{"compound": "La2GeI2", "space_group": "R-3m, No. 166", "method": "r2SCAN+rVV10", "D_calc [g/cm³]": 5.35, "decomposition energy (negative if stable) [meV per atom]": -16, "cohesion energy [eV atom⁻¹]": 4.58}
{"compound": "In4SiP", "space_group": "P-3m1", "system": "wavelength: 532, thickness: 10", "method": "PBEsol, from the optical spectrum", "plasma frequency of the Drude term [eV]": 6.25}
{"compound": "Hg3Te2Cl2", "space_group": "I2_13, No. 199", "method": "r2SCAN+rVV10", "mean refractive index change per unit pressure [10⁻³ per GPa]": 84.32, "highest photoelastic stress coefficient [per TPa]": 156.8, "maximum M2 (longitudinal acoustic mode) [10⁻¹⁵ s³/kg]": 722.4, "maximum Brillouin figure of merit n⁷p²/(ρv) [10⁻⁹ m² s/kg]": 4982}
{"compound": "ThCoC", "space_group": "P42/mmc", "method": "r²SCAN", "magnetic moment per atom [μB/atom]": 0.00}
{"compound": "NbI2Cl3", "space_group": "Pmn2_1, No. 31", "method": "DD-r2SCANH with spin-orbit coupling", "calculated Eg [eV]": 3.10}
{"compound": "sodium hafnium fluoride Na2HfF6", "space_group": "P2_1/c, No. 14", "method": "r²SCAN", "ΔHf [eV atom⁻¹]": -3.66}
{"compound": "calcium platinum silicide CaPtSi3", "space_group": "I4mm, No. 107", "method": "linear response in PBEsol", "electron-phonon coupling constant λ": 0.46}
{"compound": "Si7O13", "space_group": "P2_1, No. 4", "method": "r²SCAN", "electron–hole mass asymmetry (larger mean mass divided by smaller)": 1.02}